Computed values

LDA run on strontium bismuth aluminum oxide (SrBi2Al2O7) (#155), silicon incorporated on the bismuth sublattice, 1 in every 8 substituted finished: total magnetization of the cell = 1 μB, maximum site-projected spin moment = 0.193 μB